Computed values

w-AlN, aluminum-site sodium, charge +1, spin 3/2, about C3v symmetry, nucleus: Al with 4 N at 1.87 to 1.88 Å, 1.88 Å from the atom with the most spin, mean of 6 alike by HSE06 (remark: the isotropic part lacks core polarization) => ²⁷Al Fermi contact coupling A<sub>iso</sub> -9.16 MHz, ²⁷Al dipolar hyperfine coupling b (A<sub>∥</sub> = a<sub>iso</sub> + 2b) 0.31 MHz
α-Al<sub>2</sub>O<sub>3</sub> (R-3c), tantalum at an interstitial site, charge +2, spin 1/2, about Ci symmetry, nucleus: Al with 6 O at 1.82 to 2.02 Å, 3.71 Å from the atom with the most spin, mean of 4 alike by HSE06 (remark: this charge is never the stable one; the isotropic part lacks core polarization) => ²⁷Al Fermi contact coupling A<sub>iso</sub> 9.36 MHz, ²⁷Al dipolar hyperfine coupling b (A<sub>∥</sub> = a<sub>iso</sub> + 2b) 0.78 MHz